| Compound | Symmetry | System | Method | Remark | Result |
|---|---|---|---|---|---|
| [Hg(C3H4N2)2(H2O)2]²⁺ in aqueous solution | - | distorted seesaw, singlet, ligand bound by 2 ring N, protonated at ring N ×2; ligand, in any protonation state: pyrazole | ωB97M-V/SMD//B3LYP-D4 with no outer waters | - | HOMO energy -10.248 eV; LUMO energy level (E_LUMO, potentially a diffuse state) 0.347 eV; implicit solvation energy -749.5 kJ mol⁻¹; magnitude of the dipole moment with the center of mass as origin 6.09 D |
| transfer of one nitrogen atom from N2O* to the surface, leaving NO*, on Ir(111) initially covered with 1.9 EtCp groups/nm² | - | 1.61 nm² cell | optB88-vdW//rev-vdW-DF2 | the same calculation in rev-vdW-DF2 missed its lab check on clean surfaces' barriers; the clean surface's cell may differ in width | coverage-induced shift of the transition-state energy from its clean-surface value, both relative to the gas phase -0.03 eV |
| gas-phase protolysis SiH(N(CH3)2)3 + HBr → SiBr(N(CH3)2)3 + H2 | - | - | r2SCAN-D4//ωB97X-D3(BJ) | the same calculation in ωB97M-V missed its lab check on activation energies | activation enthalpy at 298 K relative to the separated reactants on the singlet surface 80.5 kJ mol⁻¹ |
| NbSi2 | P6222 | Pt diffusing by the vacancy mechanism, on Nb's site, paired with a vacancy of Nb | RPBE on r2SCAN geometries | not checked against measurements | impurity–vacancy binding energy (positive if attractive) 0.36 eV |